Computed values

Ga2O3 (Cmc21) was studied in HSE06, where its calculated energy band gap equals 4.32 eV. In experiments on Ga2O3 (β), the band gap is 4.6 eV (bulk sample, REELS).
Within r²SCAN, Ba2F2IBr (P4mm) (1 + 1 superlattice) is found to have a calculated energy band gap of 4.90 eV.